Computed values

According to PBE, a neutral Si vacancy (site 8 of 8) in GeSi2 (P3m1) (36-atom cell, Ge-rich) (remark: doubtful: it includes the strain energy of another functional's geometry) has a defect formation enthalpy ΔHf of 2.99 eV.

According to PBEsol, a V_{O}⁰ center (site 1 of 2) in KBa2Nb3O9 (P-3m1) (pure-element reservoirs, 30-atom supercell) has a defect formation enthalpy ΔHf of 6.56 eV.

According to WC, a V_{Cu}⁰ center in SrCuSb (P6_3/mmc) (pure-element reservoirs, 24-atom supercell) (remark: doubtful: it includes the strain energy of another functional's geometry) has a defect formation enthalpy ΔHf of 0.13 eV.

According to LAK, a H_{i}⁰ center in Hf5CN4 (I4/m) (pure-element reservoirs, 30-atom supercell) (remark: doubtful: it includes the strain energy of another functional's geometry) has a defect formation enthalpy ΔHf of 1.48 eV.

According to PBE, a neutral La-on-Y antisite (site 1 of 3) in La2Y3LuO9 (Cm) (30-atom cell, from the pure elements) has a defect formation enthalpy ΔHf of 0.34 eV.

According to PET-OMAD-S (machine-learned potential), an In_{i}⁰ center in CuPt-type Ga0.5In0.5As (pure-element reservoirs, 28-atom supercell) has a defect formation enthalpy ΔHf of 2.41 eV.

At the AM05 level, a V_{S}⁰ center in BaPbSO6 (F-43m) (pure-element reservoirs, 36-atom supercell) shows a defect formation enthalpy ΔHf of 6.89 eV.

At the PBE level, a H_{i}⁰ center in ordered Zn0.5Cd0.5Al2O4 (F-43m) (pure-element reservoirs, 28-atom supercell) shows a defect formation enthalpy ΔHf of 2.89 eV.

According to PET-OMAD-S (machine-learned potential), a V_{B}⁰ center in ordered Hf0.5Ti0.5B2 (P6/mmm) (pure-element reservoirs, 24-atom supercell) has a defect formation enthalpy ΔHf of 2.93 eV.

According to PBEsol, a V_{Al}⁰ center in GaAlNAs (P3m1) (pure-element reservoirs, 36-atom supercell) has a defect formation enthalpy ΔHf of 0.67 eV.

According to PBEsol, a V_{O}⁰ center (next to 1 Al, 2 Ga and 1 Zn) in ordered ZnGa1.5Al0.5O4 (R-3m) (pure-element reservoirs, 28-atom supercell) has a defect formation enthalpy ΔHf of 5.20 eV.

At the r²SCAN level, a neutral Si-on-C antisite (site 3 of 6) in TiSi5C6 (P3m1) (48-atom cell, from the pure elements) (remark: doubtful: it includes the strain energy of another functional's geometry) shows a defect formation enthalpy ΔHf of 2.31 eV.

At the MACE-MPA-0 (machine-learned potential) level, a neutral O interstitial in TaS2 (R-3m) (24-atom cell, S-rich) (remark: doubtful: it includes the strain energy of another functional's geometry) shows a defect formation enthalpy ΔHf of 0.35 eV.

At the r²SCAN level, a Cu_{Cr}⁰ center in copper thiochromite (CuCr2S4) (I4_1/amd) (pure-element reservoirs, 28-atom supercell) (remark: doubtful: it includes the strain energy of another functional's geometry) shows a defect formation enthalpy ΔHf of 2.85 eV.

At the PBE level, a C_{Ge}⁰ center in Si5C3Ge2 (C2) (pure-element reservoirs, 30-atom supercell) (remark: doubtful: it includes the strain energy of another functional's geometry) shows a defect formation enthalpy ΔHf of -0.34 eV.

At the PBEsol level, a V_{F}⁰ center (6-fold site) in Cs2NaBiF6 (P4/mmm) (pure-element reservoirs, 30-atom supercell) shows a defect formation enthalpy ΔHf of 4.84 eV.

According to MACE-MPA-0 (machine-learned potential), a V_{Ga}⁰ center in ordered InGa0.5Al0.5O3 (R3) (pure-element reservoirs, 40-atom supercell) has a defect formation enthalpy ΔHf of 8.25 eV.

At the PET-MAD-S 1.6 (machine-learned potential) level, a V_{C}⁰ center (site 3 of 5) in Al4HfZrC5 (R3m) (pure-element reservoirs, 33-atom supercell) shows a defect formation enthalpy ΔHf of 2.01 eV.

According to PET-OMAD-S (machine-learned potential), a Ga_{Al}⁰ center in ordered TiGa0.5Al0.5 (Cmmm) (pure-element reservoirs, 32-atom supercell) has a defect formation enthalpy ΔHf of -0.25 eV.

At the PBEsol level, a V_{Mg}⁰ center (8-fold site) in Mg3Li2Au (P-3m1) (pure-element reservoirs, 36-atom supercell) shows a defect formation enthalpy ΔHf of 1.04 eV.

According to SevenNet-l3i5 (machine-learned potential), a V_{Se}⁰ center (site 3 of 4) in ordered In0.75Ga0.25Se (P3m1) (pure-element reservoirs, 32-atom supercell) (remark: doubtful: it includes the strain energy of another functional's geometry) has a defect formation enthalpy ΔHf of 1.72 eV.

At the PET-OMAD-S (machine-learned potential) level, a Mo_{Zr}⁰ center (site 2 of 3) in Zr3WMo2N6 (P1) (pure-element reservoirs, 36-atom supercell) shows a defect formation enthalpy ΔHf of 2.09 eV.

At the LAK level, a V_{N}⁰ center (next to 1 Ge and 2 Si) in ordered Ge0.5Si2.5N4 (I-4) (pure-element reservoirs, 28-atom supercell) (remark: doubtful: it includes the strain energy of another functional's geometry) shows a defect formation enthalpy ΔHf of 4.45 eV.

At the PBE level, a Se_{i}⁰ center in Ti5Se4 (I4/m) (27-atom simulation cell, Ti-rich chemical potentials) shows a defect formation enthalpy ΔHf of 5.28 eV.

At the optB88-vdW level, a Ga_{i}⁰ center in ordered LiGa0.5Al0.5Ge (R3m) (pure-element reservoirs, 24-atom supercell) (remark: doubtful: it includes the strain energy of another functional's geometry) shows a defect formation enthalpy ΔHf of 1.69 eV.

At the PBEsol+D3 level, a V_{Ga}⁰ center in ordered Ga0.5In0.5As0.5Sb0.5 (Pmm2) (pure-element reservoirs, 32-atom supercell) (remark: doubtful: it includes the strain energy of another functional's geometry) shows a defect formation enthalpy ΔHf of 2.29 eV.

According to SevenNet-l3i5 (machine-learned potential), a V_{Ge}⁰ center (site 1 of 15) in ordered Sn0.0625Ge0.9375 (P3m1) (48-atom simulation cell, Sn-rich chemical potentials) has a defect formation enthalpy ΔHf of 1.40 eV.

According to SevenNet-0 (machine-learned potential), a Zr_{i}⁰ center in rock-salt zirconium carbide (32-atom simulation cell, C-rich chemical potentials) has a defect formation enthalpy ΔHf of 9.60 eV.

According to MACE-MPA-0+D3(BJ) (machine-learned potential), a V_{Ba}⁰ center in ordered BaZr0.5Hf0.5O3 (P4/mmm) (pure-element reservoirs, 30-atom supercell) has a defect formation enthalpy ΔHf of 8.47 eV.

According to PBEsol, a V_{Zn}⁰ center (site 4 of 6) in Zn6S5Se (P3m1) (pure-element reservoirs, 36-atom supercell) (remark: doubtful: it includes the strain energy of another functional's geometry) has a defect formation enthalpy ΔHf of 4.23 eV.

According to PBE, a V_{Mn}⁰ center (12-fold site) in Mn6SnBi (P-6m2) (pure-element reservoirs, 24-atom supercell) has a defect formation enthalpy ΔHf of 0.54 eV.

At the PBE level, a V_{Al}⁰ center (next to 6 Al, 4 Ir and 4 Ni) in IrPtNiAl3 (P4mm) (pure-element reservoirs, 24-atom supercell) (remark: doubtful: it includes the strain energy of another functional's geometry) shows a defect formation enthalpy ΔHf of 2.26 eV.